HSE06 predicts that K2CN2 (#12) has a volume of 18.3 Å3/atom.